- diamond-cubic germanium (Fd-3m), pair made of a vacancy and a fluorine interstitial defect (V_Ge–F_i), at the measured lattice, charge -3, atom: Ge with 4 Ge at 2.47 to 3.07 Å and 1 F at 2.67 Å, 2.0 Å from the defect: PBEsol ΔSCF on r²SCAN geometries (remark: such values missed their lab check; one k-point can split like atoms by about 0.3 eV) Ge 2p core-level shift (CLS) referenced to the ideal bulk crystal -1.13 eV
- SiO2 on relaxed Si0.5Ge0.5(001), Ge atom (bonded to 2 Si at 2.45 to 2.46 Å and 1 Ge at 2.53 Å; 0.0 Å from the defect's centre; 0.7 Å into the Si0.5Ge0.5 from the interface) at a Ge dangling bond (backed by two Si and one Ge) (charge -1; 0.7 Å into the Si0.5Ge0.5 from the interface) in a stack: HSE06 ΔSCF (remark: atoms' shifts narrowly missed their lab check; one small model of the interface; the alloy is an ordered stand-in) Ge 2p binding energy shift with respect to the same atom without the defect -1.46 eV